DFT results

DFT-r2SCAN run on ditantalum nitride [No. 164], free-standing 0.44 nm thick (10-10) film, 5-layer slab, Ta-terminated on both sides, outermost Ta–Ta interlayer spacing 0.89 Å before relaxation finished: density of states at the Fermi level = 0.881 states/(eV atom)
PBEsol + non-self-consistent spin-orbit coupling run on platinum [No. 225], free-standing 0.68 nm thick (111) film, thickness: 3 atomic layers, adsorbate: H (ordered, top side only), coverage: 7.5 atoms/nm² finished: density of states at the Fermi level (per atom of the conductor) = 1.55 states/(eV atom)
PBEsol + non-self-consistent spin-orbit coupling on rescaled r²SCAN geometries run on Al3Ir [P63/mmc], free-standing 1.07 nm thick (11-20) film, 5 atomic layers finished: density of states at the Fermi level = 0.264 states/(eV atom)
RPBE on rescaled r²SCAN geometries run on OsAl [No. 221], free-standing 0.57 nm diameter [110] nanowire, 8 atoms/cell, cell formula Al4Os4 (remark: partly reconstructed from the ideal cut) finished: density of states at the Fermi level (broadened, with the Fermi level inside its gap) = 0.263 states/(eV atom)
LDA on PBEsol geometries run on Rh [Fm-3m], randomly placed Ar atoms on Rh sites, 5.8 per 100 lattice sites finished: density of states at the Fermi level = 1.3 states/(eV atom)
DFT-PBEsol run on NiAl [Pm-3m], randomly placed Ti atoms on Al sites, 6.1 per 100 lattice sites, or 12% of the Al sites finished: density of states at the Fermi level = 0.43 states/(eV atom)
RPBE on rescaled r²SCAN geometries run on purple plague [No. 225], free-standing 0.35 nm thick (111) film, atomic layers: 3, termination: Al on Au (both surfaces), as-cut outer layer spacing: 0.87 Å finished: density of states at the Fermi level = 0.398 states/(eV atom)
LDA on PBEsol geometries run on cobalt [No. 194], randomly placed interstitial O atoms, 3.1 defects per 100 lattice sites, initialized ferromagnetically finished: density of states at the Fermi level = 0.92 states/(eV atom)
RPBE on rescaled r²SCAN geometries run on Al3Hf [No. 139], free-standing 1.28 nm diameter [110] nanowire, tI8 D0₂₂ lattice, 42 atoms per period along the axis, as Al31Hf11 finished: density of states at the Fermi level = 0.659 states/(eV atom)
RPBE on rescaled r²SCAN geometries run on RhSi [P213], free-standing 1.3 nm diameter [111] nanowire, 84 atoms per repeat, as Rh42Si42 (remark: partly reconstructed from the ideal cut) finished: density of states at the Fermi level = 0.453 states/(eV atom)
r²SCAN on PBEsol geometries run on CoSi2 [Fm-3m], randomly placed Ag atoms on Co sites, 2.9 per 100 lattice sites, or 9% of the Co sites finished: density of states at the Fermi level = 0.27 states/(eV atom)
DFT-PBEsol run on ZrN [Fm-3m], randomly placed B atoms on N sites, 2.9 per 100 lattice sites, or 6% of the N sites finished: density of states at the Fermi level = 0.34 states/(eV atom)
LDA on PBEsol geometries run on Al3Ti [I4/mmm], randomly placed Ti atoms on Al sites, D022 structure, 12.0 per 100 lattice sites, or 16% of the Al sites, begun with parallel moments (remark: from only two cells; relaxed without spin) finished: density of states at the Fermi level = 0.76 states/(eV atom)
RPBE on rescaled r²SCAN geometries run on Cu3Al [No. 59], free-standing 0.39 nm thick (010) film, Al/Cu-terminated on both sides, 3 atomic layers, axes chosen so that a is shorter than b finished: density of states at the Fermi level = 0.453 states/(eV atom)
r²SCAN on PBEsol geometries run on amorphous W60Si15N25, melt-quenched (remark: a learned potential made the glass) finished: density of states at the Fermi level = 0.43 states/(eV atom)
LDA on PBEsol geometries run on NiSi [Pnma], randomly placed Ru atoms on Ni sites, 6.2 per 100 lattice sites, or 12% of the Ni sites (remark: a cell changed shape, which a film might not allow) finished: density of states at the Fermi level = 0.27 states/(eV atom)